Cu2CdSiTe4 (I-42m): calculated and measured properties

Lattice constant a
- expt.: 6.12 Å (tetragonal)
- expt.: 6.11 Å (tetragonal)
- expt.: 6.101 Å (tetragonal)
- expt.: 6.073 Å (tetragonal)
- calculated, PBE: 6.208 Å

Lattice constant c
- expt.: 11.811 Å (tetragonal)
- expt.: 11.771 Å (tetragonal)
- expt.: 11.79 Å (tetragonal)
- calculated, PBE: 11.97 Å

Density
- expt.: 5.8811 g/cm³ (tetragonal, calculated from X-ray cell)
- expt.: 5.86 g/cm³ (stannite, 300 K, X-ray)
- calculated, B3LYP: 5.41 g/cm³
- calculated, PBE: 5.603 g/cm³